DFT results

* ordered InAs0.4Sb0.6 (space group No. 44): MACE-MPA-0 (machine-learned potential) Voigt–Reuss–Hill shear modulus 17.82 GPa, Young's modulus E in the Hill approximation 47.04 GPa, Poisson's ratio from the Hill-averaged bulk and shear moduli 0.320, empirical Vickers hardness estimate 2.691 GPa, longitudinal sound velocity vl (polycrystalline) 3.529 km/s, isotropic aggregate VS 1.817 km/s
* ZnPd8Mg2 (space group No. 123): PET-OMat-S (machine-learned potential) Voigt–Reuss–Hill shear modulus 26.15 GPa, Young's modulus E in the Hill approximation 73.27 GPa, C11 136.2 GPa, C12 120.7 GPa, C13 116.2 GPa, C33 132.3 GPa